| Compound | Symmetry | System | Functional | Remark | Result |
|---|---|---|---|---|---|
| hexagonal lanthanum oxide | P-3m1, no. 164 | Hf–vacancy defect pair (Hf(La)–V(La)), lowest formation energy configuration for each q | HSE06 hybrid DFT | not checked against measurements | formation energy relative to the unstrained crystal at -1.5% hydrostatic volume strain, defect charge 0 58 meV; formation energy relative to the unstrained crystal at +1.5% hydrostatic volume strain, defect charge 0 -89 meV; strain-induced shift in formation energy under -2% in-plane biaxial strain on (001), charge state q = 0 120 meV; strain-induced shift in formation energy under +2% in-plane biaxial strain on (001), charge state q = 0 -304 meV; strain-induced shift in formation energy for the lowest-energy defect orientation, uniaxial stress along [100], -1% strain, q = 0 -4 meV; strain-induced shift in formation energy for the lowest-energy defect orientation, uniaxial stress along [100], +1% strain, q = 0 -34 meV |
| theta-alumina | - | Ga–vacancy defect pair (Ga(Al)–V(O)), lowest formation energy configuration for each q | HSE06 hybrid DFT | not checked against measurements | change in charged-state formation energy at EF = VBM, q = -2, hydrostatic ΔV/V = -1.5% 178 meV; change in charged-state formation energy at EF = VBM, q = -2, hydrostatic ΔV/V = +1.5% -186 meV; strain-induced shift in formation energy under -2% in-plane biaxial strain on (001), q = -2, EF = E_VBM 201 meV; strain-induced shift in formation energy under +2% in-plane biaxial strain on (001), q = -2, EF = E_VBM -321 meV; ΔE^f (q = -2, EF = Ev, σ ∥ [100], ε = -1%) 30 meV; ΔE^f (q = -2, EF = Ev, σ ∥ [100], ε = +1%) -40 meV |
| o-hafnium oxide | Pca2_1, no. 29 | F–Y defect pair (F(O)–Y(Hf)), lowest formation energy configuration for each q | HSE06 hybrid DFT | not checked against measurements | formation energy relative to the unstrained crystal at -1.5% hydrostatic volume strain, defect charge 0 140 meV; formation energy relative to the unstrained crystal at +1.5% hydrostatic volume strain, defect charge 0 -136 meV; strain-induced shift in formation energy under -2% in-plane biaxial strain on (001), charge state q = 0 234 meV; strain-induced shift in formation energy under +2% in-plane biaxial strain on (001), charge state q = 0 -220 meV; ΔE^f (q = 0, σ ∥ [100], ε = -1%) 38 meV; ΔE^f (q = 0, σ ∥ [100], ε = +1%) -36 meV |
| carbon (C) | Fd-3m, no. 227 | Sn–vacancy defect pair (Sn(C)–V(C)), lowest formation energy configuration for each q | HSE06 hybrid DFT | - | change in charged-state formation energy at EF = VBM, q = -1, hydrostatic ΔV/V = -1.5% 477 meV; change in charged-state formation energy at EF = VBM, q = -1, hydrostatic ΔV/V = +1.5% -469 meV; strain-induced change in formation energy of the defect in charge state -1 with the Fermi level at the valence band maximum, most favourable orientation, (001) biaxial strain of -2% 888 meV; strain-induced change in formation energy of the defect in charge state -1 with the Fermi level at the valence band maximum, most favourable orientation, (001) biaxial strain of +2% -1418 meV; change in defect formation energy at -1% strain under uniaxial stress along [110] for charge state -1, most favorable orientation, Fermi level at the VBM 62 meV; change in defect formation energy at +1% strain under uniaxial stress along [110] for charge state -1, most favorable orientation, Fermi level at the VBM -521 meV |
| cuprous oxide (Cu2O) | Pn-3m, no. 224 | Cl–N defect pair (Cl(O)–N(O)), lowest formation energy configuration for each q | HSE06 hybrid DFT | the supercell may bias an open shell's anisotropy; not checked against measurements | change in charged-state formation energy at EF = VBM, q = +1, hydrostatic ΔV/V = -1.5% 159 meV; change in charged-state formation energy at EF = VBM, q = +1, hydrostatic ΔV/V = +1.5% -174 meV; strain-induced change in formation energy of the defect in charge state +1 with the Fermi level at the valence band maximum, most favourable orientation, (001) biaxial strain of -2% 71 meV; strain-induced change in formation energy of the defect in charge state +1 with the Fermi level at the valence band maximum, most favourable orientation, (001) biaxial strain of +2% 5 meV; change in defect formation energy at -1% strain under uniaxial stress along [110] for charge state +1, most favorable orientation, Fermi level at the VBM 19 meV; change in defect formation energy at +1% strain under uniaxial stress along [110] for charge state +1, most favorable orientation, Fermi level at the VBM -11 meV |
| β-Ga2O3 | C2/m | Al on Ga's site next to Mg on Ga's site, in its lowest form at each charge | HSE06 hybrid DFT | the supercell may bias an open shell's anisotropy; not checked against measurements | formation energy relative to the unstrained crystal at -1.5% hydrostatic volume strain, defect charge 0 6 meV; formation energy relative to the unstrained crystal at +1.5% hydrostatic volume strain, defect charge 0 -11 meV; strain-induced shift in formation energy under -2% in-plane biaxial strain on (001), charge state q = 0 7 meV; strain-induced shift in formation energy under +2% in-plane biaxial strain on (001), charge state q = 0 -29 meV; ΔE^f (q = 0, σ ∥ [100], ε = -1%) 0 meV; ΔE^f (q = 0, σ ∥ [100], ε = +1%) 0 meV |
| cubic gallium arsenide | - | Rh in an interstitial position (Rh(i)), lowest formation energy configuration for each q | HSE06 hybrid DFT | - | change in charged-state formation energy at EF = VBM, q = +1, hydrostatic ΔV/V = -1.5% 68 meV; change in charged-state formation energy at EF = VBM, q = +1, hydrostatic ΔV/V = +1.5% -63 meV; strain-induced change in formation energy of the defect in charge state +1 with the Fermi level at the valence band maximum, most favourable orientation, (001) biaxial strain of -2% 183 meV; strain-induced change in formation energy of the defect in charge state +1 with the Fermi level at the valence band maximum, most favourable orientation, (001) biaxial strain of +2% 36 meV; change in defect formation energy at -1% strain under uniaxial stress along [110] for charge state +1, most favorable orientation, Fermi level at the VBM 84 meV; change in defect formation energy at +1% strain under uniaxial stress along [110] for charge state +1, most favorable orientation, Fermi level at the VBM 9 meV |
| bixbyite indium oxide | Ia-3, no. 206 | W–Zn defect pair (W(In)–Zn(In)), lowest formation energy configuration for each q | HSE06 hybrid DFT | not checked against measurements | change in charged-state formation energy at EF = VBM, q = +2, hydrostatic ΔV/V = -1.5% -63 meV; change in charged-state formation energy at EF = VBM, q = +2, hydrostatic ΔV/V = +1.5% 50 meV; strain-induced change in formation energy of the defect in charge state +2 with the Fermi level at the valence band maximum, most favourable orientation, (001) biaxial strain of -2% -83 meV; strain-induced change in formation energy of the defect in charge state +2 with the Fermi level at the valence band maximum, most favourable orientation, (001) biaxial strain of +2% 36 meV; change in defect formation energy at -1% strain under uniaxial stress along [110] for charge state +2, most favorable orientation, Fermi level at the VBM -23 meV; change in defect formation energy at +1% strain under uniaxial stress along [110] for charge state +2, most favorable orientation, Fermi level at the VBM -13 meV |